Task: estimate the r2SCAN+rVV10 result for Zn at the coincidence interface of Ru(0001) with two sheets of graphene (substituting for Ru 3.3 Å from the interface plane, one solute atom per 0.82 nm², matched at 13:16 surface cells, rotated by 13.9°, graphene strained by -1% and -1%) (remark: not checked against measurements; an idealized interface, with no sites tried inside the graphene).
Answer: segregation energy relative to a substitutional site in bulk Ru (negative = favorable segregation) 0.08 eV

Task: estimate the PBEsol result for the band of the O-H stretch of OH bonded to Si (one mode per cell) at the reacting site after the step Mg-O-H* + HfCl4 → Mg-O-HfCl3* + HCl (earlier: MgCp2 binds at O-H and loses Cp as CpH, then H2O replaces the grafted group's Cp with OH, releasing CpH) on α-cristobalite SiO2(101) with 4.9 single silanols per nm² (1.6 nm² cell) (remark: such values missed their lab check in r2SCAN+rVV10; the product may have lower forms).
Answer: harmonic wavenumber 3737 cm⁻¹

Q: What does r²SCAN give for an In atom (with a share of the trapped electrons; neighbours O at 2.12, 2.28, 2.34, 2.38 and 2.43 Å; nearest metal Zn at 2.77 Å; 2.74 Å from the defect) at interstitial H (charge -1; as a hydroxyl; nearest metals Zn at 2.5 Å, In at 2.5 Å, Zn at 2.5 Å, Zn at 2.6 Å and In at 2.7 Å) in amorphous In-Ga-Zn oxide (In:Ga:Zn = 2:1:3) (remark: such values missed their lab check, which had only other elements; a learned potential made the glass; it may ionize in a larger cell; metals trap two of the electrons, and in HSE06 such forms are almost never as stable as charge +1)?
A: The C_Q (e²qQ/h) of ¹¹⁵In is -325 MHz and the EFG tensor asymmetry is 0.43.

Task: estimate the r2SCAN + T-matrix and Boltzmann transport result for Ti_{Ga} in rhombohedral indium gallium zinc oxide (space group R3m) (modeled as ordered, q = +1 defects at 1E20/cm³, 300 K, single-mode relaxation-time approximation, no phonon scattering by electrons or holes) (remark: this method missed its lab check on dopants that give free carriers; the defect's scattering is probably a little low; the real, disordered material conducts heat much less well).
Answer: phonon mean free path at 50% cumulative thermal conductivity 160 nm

Q: What does r2SCAN+rVV10 with PBEsol's Born charges and ε∞ give for a rutile TiO2 supercell (16 formula units) with 2 Ga and 1 W substituting for Ti atoms (lowest-energy configuration found, zero stress, Fmm2, ideal rutile axes a ≤ b, single domain at 0 K, clamped strain) (remark: this method missed its lab check; functionals disagree over twofold along one direction; the cell is polar, so this may be a frozen ferroelectric's response; undoped rutile TiO2 comes out much too soft)?
A: The average static permittivity ⟨εs⟩ is 234, the static εr (E ∥ a) is 226, the static permittivity in the b direction is 226 and the εc(0) is 249.

Task: estimate the PBEsol on rescaled r2SCAN geometries result for P trapped at a vacancy of Si in CoSi (space group P213) (P next to 7 Co and 6 Si, including the vacancy's formation, P taken from PH3 with release of H2, removed Si referred to the pure element) (remark: not checked against measurements).
Answer: solution energy without ZPE correction 0.34 eV and energy of dissolution (r2SCAN ZPVE included) 0.16 eV

Q: What does harmonic transition-state theory on RPBE//rev-vdW-DF2 give for the conversion of adsorbed Ru(acac)2(CO)2 into adsorbed Ru(acac)2(CO) plus adsorbed CO on Ru(10-15) covered beforehand with 8.9 H per nm² (1.69 nm² cell, acac: acetylacetonate) (remark: may be too fast, as any rise to the separated fragments isn't counted; the reactant is unbound in this method, so this means little)?
A: The log10 kf(200 °C) in s⁻¹ is 12.5, the log10 kf(300 °C) in s⁻¹ is 12.6 and the log10 kf(400 °C) in s⁻¹ is 12.6.

Q: What does r²SCAN give for the N_{O}–N_{O} center in m-hafnium dioxide (ground-state configuration in each charge state) (remark: not checked against measurements)?
A: The lowest principal value of the elastic dipole tensor for q = +4, EF = E_VBM (positive = expansive) is 2.5 eV, the intermediate principal component of the defect elastic dipole in charge state +4, Fermi energy at the valence-band maximum, positive for a defect that expands the host is 12.6 eV and the P1 in the +4 charge state for EF = Ev (elastic dipole principal values ordered P1 ≥ P2 ≥ P3, positive for dilatation of the crystal) is 18.6 eV.

Q: What does rev-vdW-DF2 give for the reaction cyclo[CCHCHCHCHCH]* → cyclo[CCCHCHCHCH]* + H* on Rh(100)?
A: The C-H bond length in the transition state (breaking bond) is 1.58 angstrom, the magnitude of the TS imaginary frequency with the slab atoms held fixed is 758 cm⁻¹, the total net Bader charge of the adsorbed species in the TS geometry is -0.32 e and the ZPE difference between transition state and initial state is -0.12 eV.

Task: estimate the r²SCAN result for the recoil ejection of F from the surface of AlN(0001), with NH2 on three in four of the top Al atoms and NH3 on the rest, then modified (NH2 replaced by F: 1.0 per nm²) (T = 0 K, cell area A = 1.00 nm², outward recoil ⊥ surface, F bound to 1 surface Al, height −0.80 Å relative to the topmost atom) (remark: on a coarse k-mesh that may miss the band edges).
Answer: calculated pre-recoil slab bandgap 3.18 eV

Task: estimate the rev-vdW-DF2 result for the reaction CH3* → CH2* + H* on Si-terminated CoSi2(111) precovered with 5.4 CH3 per nm² (1.12 nm² of surface per periodic cell) (remark: this method missed its lab check on clean surfaces' barriers; the surface itself rearranges; the layer rearranges into a lower form than its reference; counts from the reactant's rearranged layer).
Answer: forward activation barrier from the adsorbed reactant 1.07 eV

Task: estimate the rev-vdW-DF2 result for Rh in place of one Cu atom 1.8 Å below the Cu(100) surface.
Answer: vertical offset of Rh above the highest atoms of the clean substrate -1.69 angstrom, distance of Rh from the ideal lattice position 0.06 angstrom, shortest d(Rh–Cu) 2.54 angstrom, atoms-in-molecules (AIM) charge of rhodium -0.37 e and maximal displacement magnitude among host atoms 0.07 angstrom

Task: estimate the r²SCAN result for polar orthorhombic (Pca21) HfO2 with Al on 6.25% of the cation sites and H on 3.12% of the anion sites (stress-free, one quasi-random Hf30Al2O62H2 cell, uniform polarization reversal with oxygen crossing the cation planes, through Pbcm) (remark: the same calculation in r2SCAN+rVV10 missed its lab check; real films switch at far lower fields).
Answer: ideal coercive field from the steepest point of the switching energy profile, forward 19.1 MV/cm and backward intrinsic coercive field (maximum-slope estimate from the switching path) 17.4 MV/cm

Q: What does rev-vdW-DF2 give for inward hopping of Cl atoms at the CoAl(110) surface with Al/Co termination (areal density 1.5 Cl nm⁻², inward hop from the lowest-energy on-surface site to the lowest-energy site between 2.15 and 4.3 Å deep) (remark: not checked against measurements; magnetic, but relaxed without spin; the highest saddle was missed, so the barrier is only a lower bound; rough, as the saddle is mainly a motion of other atoms; the saddle leads to a state with a displaced host atom)?
A: The frequency prefactor evaluated at 300 °C is 2.1e+12 s⁻¹.

Task: estimate the LAK on r2SCAN geometries result for Zn2SnO4 (P4122) with Ti replacing 6.25% of the Zn atoms, i.e. 1.5×10²¹ Ti atoms per cm³ (charge-neutral periodic doping, site bonded to 6 oxygen atoms, cell fixed to the undoped r2SCAN lattice, dopant site symmetry 2, no spin-orbit interaction) (remark: not checked against measurements).
Answer: electron–dopant scattering potential (rms matrix element × cell volume) for states 0.81 Å⁻¹ apart and 1.69 eV from the band edge 13 eV Å³

Q: What does r2SCAN on r2SCAN+rVV10 geometries give for a C atom (in C2H4; bonded to 2 H and C, and to 2 Ta of the surface; one of 2 alike) of the adsorbed product of the step Et* → CH2=CH2* + H* (earlier: Et is adsorbed alone) on bare Ta(110) (coverage 0.81 per nm²) (remark: the product may have lower forms)?
A: The ground-state partial charge on C from Bader analysis is -0.56 e, the net Bader charge of the core-ionized carbon atom, core-hole charge included is -1.27 e, the extra electrons in the adsorbate's Bader volumes with the core hole relative to the ground state (overestimate of charge transfer) is 0.66 and the max–min spread in initial-state C 1s chemical shifts among like atoms is 0.06 eV.

Task: estimate the r2SCAN on HSE06 geometries result for Sn on Ga's site next to a vacancy of N in wurtzite GaN (space group P63mc) (charge +1, spin 1/2, about C1 symmetry, nucleus: Ga with 4 N at 1.94 to 1.96 Å, 5.18 Å from the atom with the most spin) (remark: the isotropic part lacks core polarization; in a test radical the isotropic part was over 25% off the all-electron value).
Answer: Fermi contact term for ⁶⁹Ga 54.5 MHz and axial hyperfine coupling constant b of ⁶⁹Ga (with A∥ = a + 2b) 3.58 MHz

Q: What does TASK give for an O vacancy near the a-HfO2/monolayer-WSe2 interface (d = 6.3 Å from interface 1 into a-HfO2, local coordination 3 × Hf) (remark: one site in one model; shallow levels aren't counted; a nearby site is lower; a lower state of another sort isn't counted; includes a wider rearrangement of the stack; a lower structure may be missing)?
A: The stable charge state q for all Fermi levels in the gap of the WSe2 monolayer is 2 e.

Q: What does PBEsol on HSE06 geometries give for Ta_{Al} in sapphire (aluminium oxide) (charge +1, spin 1/2, about C1 symmetry, nucleus: O with 3 Al at 1.84 to 2.01 Å and 1 Ta at 1.99 Å, 1.99 Å from the atom with the most spin)?
A: The isotropic ¹⁷O HFCC is 1.14 MHz, the anisotropic ¹⁷O hyperfine coupling constant b (A∥ = a + 2b) is -8.01 MHz, the nuclear quadrupole coupling constant of ¹⁷O is 1.67 MHz and the atomic spin population (Voronoi partitioning) is 0.074 electrons.

Task: estimate the harmonic transition-state theory on optB88-vdW//rev-vdW-DF2 result for CH3CH(CH3)OH* dissociation into CH3CH(CH2)OH* + H* on the Ir(111) surface at an acac coverage of 3.1 nm⁻² (1.61 nm² cell, acac: acetylacetonate) (remark: the same calculation in rev-vdW-DF2 missed its lab check on clean surfaces' barriers; the layer has a lower arrangement that the search missed; the layer rearranges into a higher form than its reference, and a lower one may exist; the search may have missed a lower arrangement of the layer; may be too fast, as any rise to the separated fragments isn't counted).
Answer: log10 kf(200 °C) in s⁻¹ -2.1, log10 kf(300 °C) in s⁻¹ 0.4, log10 kf(400 °C) in s⁻¹ 2.1 and log10 of the reactive sticking probability at 300 °C, assuming no blocking by the layer -13.4

Task: estimate the HSE06 result for Fe_{La} in hexagonal lanthanum(III) oxide (charge +3, spin 2, about C1 symmetry, nucleus: La with 7 O at 2.31 to 2.71 Å, 6.01 Å from the atom with the most spin) (remark: this charge is never the stable one; a lower, rearranged state exists).
Answer: atomic spin population (Voronoi partitioning) 0.016 electrons, Ns↑ − Ns↓ in the atom's PAW sphere 0.001 electrons, integrated p spin density inside the atomic PAW sphere 0.013 electrons, integrated d spin density inside the atomic PAW sphere -0.002 electrons and f component of the site's PAW-sphere spin magnetisation 0.003 electrons

Q: What does harmonic transition-state theory on optB88-vdW//rev-vdW-DF2 give for the reaction Cu(P(CH3)3)(Cp)* → Cu(P(CH3)3)* + (Cp)* on Al/Cu-terminated θ-CuAl2(101) (remark: the same calculation in rev-vdW-DF2 missed its lab check on barriers; the saddle has no imaginary mode on a rigid slab)?
A: The log₁₀(k_−1/s⁻¹), reverse step, per site with θ = 1 for each reacting adsorbate, T = 300 °C is 4.7 and the log10 of the reactive sticking probability at 300 °C is 0.0.

Q: What does HSE06 give for an added N atom (bonded to 1 N at 1.35 Å, 1 Al at 2.01 Å, 1 Zn at 2.03 Å and 1 In at 2.18 Å; 0.1 Å into the amorphous InGaZnO4 from the interface) at an O vacancy with 2 N in place of 2 O beside it (charge +3; spin moment 1 μB; 0.5 Å into the amorphous Al2O3 from the interface) in a stack of Al2O3 on InGaZnO4 (both amorphous) (remark: one small model of the interface; includes a wider rearrangement of the stack; an unsure alignment; atoms move off their sites)?
A: The nitrogen partial atomic charge (IAO scheme, ground state) is -0.63 e.

Q: What does transition-state theory on r2SCAN+rVV10 give for the reaction O-H* + Ti(OiPr)4 → O-Ti(OiPr)3* + iPrOH (first ligand exchange) on hydroxylated monoclinic ZrO2(-111), with 4.5 bridging OH per nm² (1.33 nm² cell) (remark: this method missed its lab check on barriers)?
A: The log10 k for the surface reaction of the adsorbed reactant (k in s⁻¹, 100 °C) is 2.8, the log10 k for the surface reaction of the adsorbed reactant (k in s⁻¹, 200 °C) is 4.9, the log10 k for the surface reaction of the adsorbed reactant (k in s⁻¹, 300 °C) is 6.3 and the log10 k for the surface reaction of the adsorbed reactant (k in s⁻¹, 400 °C) is 7.2.